## O_i near the interfaces of the ZrO2/SiO2/Si(001) stack, 0.2 Å into the amorphous SiO2 from interface 3, the second interface of SiO2 with ZrO2, bonded to 1 O + 2 Zr at charge 0, bonded to 2 Zr at charge -2
HSE06 hybrid DFT results
remark: one site in one model; one charge is only metastable; the defect moves or rebonds away from this site; not converged with the cell's size; its depth differs with its charge; this method missed its lab check; includes rebonding
1D configuration coordinate offset ΔQ, charge states -1/-2: 14.4 amu^½ Å

## hafnium oxide (space group Pca2_1, no. 29), O self-interstitial, net spin 0 μB at charge +2 and 1 μB at charge +1, in a metastable form at charge +1
DD-r2SCAN results
remark: one charge is never the lowest (negative U)
mass-weighted lattice relaxation ΔQ between the +2 and +1 charge states: 3.88 amu^½ Å
peak atomic displacement for the +2/+1 charge-state pair: 0.35 angstrom

## rutile germanium dioxide, Y incorporated on the Ge sublattice, net spin 1 μB at charge 0 and 0 μB at charge -1
DD-r2SCAN results
mass-weighted lattice relaxation ΔQ between the 0 and -1 charge states: 3.26 amu^½ Å
peak atomic displacement for the 0/-1 charge-state pair: 0.26 angstrom

## MgO (space group Fm-3m), C on O's site, net spin 1 μB at charge +3 and 2 μB at charge +2, in a metastable form at charge +3
HISS results
remark: it has rearranged away from the named sites; one charge is never the lowest (negative U)
mass-weighted lattice relaxation ΔQ between the +3 and +2 charge states: 5.71 amu^½ Å
peak atomic displacement for the +3/+2 charge-state pair: 1.07 angstrom